Calculated properties

ωB97M-V/SMD//B3LYP-D4 gives the breaking of the silicon-silicon bond in Si(OH)<sub>3</sub>-SiH<sub>3</sub> (a molecular model of silicon) by the F⁻ ion in water (6 added explicit waters, c(etchant) = 1 mol/L, along the associative path) (remark: this method missed its lab check) a ΔE<sub>elec</sub> of the product complex vs. separated reactants of -153.4 kJ/mol.
optB88-vdW//rev-vdW-DF2 predicts that SiHF<sub>2</sub>* dissociation to SiF<sub>2</sub>* + H* on Ni-terminated δ-Ni<sub>2</sub>Si(100) (cell axes ordered b < a < c) (remark: not checked against measurements) has a reaction energy for separately adsorbed reactants and products of 0.34 eV.
r2SCAN+rVV10 predicts that a freestanding (001)-oriented HfO<sub>2</sub> thin film 6 cation layers thick, cut from the ferroelectric orthorhombic Pca2_1 phase (P along c, adsorption of 1 OH⁻ on the P+ surface and 1 H⁺ on the P− surface per 26 Å²) (remark: not checked against measurements) has a mean cation q<sub>Bader</sub> (cation layer 1 from the +P face) of 2.62 e, a mean cation q<sub>Bader</sub> (cation layer 2 from the +P face) of 2.66 e, a mean cation q<sub>Bader</sub> (cation layer 3 from the +P face) of 2.66 e, a mean cation q<sub>Bader</sub> (cation layer 4 from the +P face) of 2.66 e, a mean cation q<sub>Bader</sub> (cation layer 5 from the +P face) of 2.66 e and a mean cation q<sub>Bader</sub> (cation layer 6 from the +P face) of 2.62 e.
DFT-r2SCAN gives an O atom (bonded to 1 In and 3 Zn; 2.85 Å from the defect) at an O vacancy holding one H (charge +1; as H on metal; the missing O was bonded to 1 In and 3 Zn; nearest metals Zn at 1.9 Å, Zn at 2.0 Å, Zn at 2.2 Å, In at 2.4 Å and Zn at 3.0 Å) in amorphous oxide of In and Zn in the atomic ratio 1:1 (remark: not checked against measurements; a learned potential made the glass; without the cell's charged background, about 0.2 eV higher per unit of positive charge; with the core hole its sign may differ) an initial-state O 1s core-level shift (CLS) from the mean O binding energy in the defect-free film of 0.13 eV and an initial-state ΔBE(O 1s) vs. the same atom without the defect of 0.19 eV.